{"formula": "Y4SiPTe2", "sg": "P2/m", "case": "neutral Te vacancy (site 1 of 2), 32-atom cell", "xc": "HSE06", "density of states within about 0.4 eV of the Fermi level [states/eV per atom]": 0.293}
{"formula": "1T-VSe₂", "sg": "P3̄m1", "case": "substitutional Ag impurity at the vanadium site (Ag_V), substituted fraction x = 1/9", "xc": "rVV10", "remark": "doubtful", "density of states within about 0.4 eV of the Fermi level [states/eV per atom]": 0.708, "spin polarisation near the Fermi level [%]": 12.45, "net spin moment of the cell [μB]": 1.696, "largest spin moment on one atom [μB]": 0.667}
{"formula": "AlGe₁₃C₂", "sg": "P1", "case": "distant pair", "xc": "HSE06", "density of states within about 0.4 eV of the Fermi level [states/eV per atom]": 0.118}
{"formula": "ZrTi3N4", "sg": "I4/mmm", "case": "O substituting for N (next to 4 Ti and 2 Zr), 1 in 16", "xc": "HSEsol", "density of states within about 0.4 eV of the Fermi level [states/eV per atom]": 0.324}
{"formula": "ZnAgTi₄", "sg": "P4/mmm", "xc": "r2SCAN", "density of states within about 0.4 eV of the Fermi level [states/eV per atom]": 0.714, "shear modulus (Hill average) [GPa]": 59.68, "Young's modulus (Hill average) [GPa]": 153.9, "elastic constant C11 [GPa]": 203.8, "elastic constant C12 [GPa]": 52.90, "elastic constant C13 [GPa]": 109.6}
{"formula": "ordered Sn₁.₅Si₂.₅GeC₃", "sg": "P1", "case": "substitutional B impurity at the C site (BC) (site 4 of 6), substituted fraction x = 1/12", "xc": "r2SCAN", "density of states within about 0.4 eV of the Fermi level [states/eV per atom]": 0.049}
{"formula": "Al₃Mg₂B₁₀", "sg": "P6/mmm", "case": "substitutional P impurity at the B site (PB) (site 2 of 3), doped with 10% phosphorus", "xc": "LDA", "density of states within about 0.4 eV of the Fermi level [states/eV per atom]": 0.128}
{"formula": "In₅Ag₂", "sg": "I4/mmm", "case": "substitutional Ge impurity at the In site (GeIn) (site 2 of 3), substituted fraction x = 1/25", "xc": "r2SCAN", "density of states within about 0.4 eV of the Fermi level [states/eV per atom]": 0.370}